1. GaAlSb₂ (space group R3m, no. 160), temperature: 300, carriers: holes, doping: 19: r2SCAN best-to-worst-axis S²σ ratio at 300 K from AMSET, at the hole concentration that maximises the best-axis S²σ 1.1, maximum p-type thermoelectric figure of merit at 300 K (assumed κL) 0.68, deformation potential E_def of the valence band 3.0 eV, electronic relative permittivity εel provided to AMSET 12.5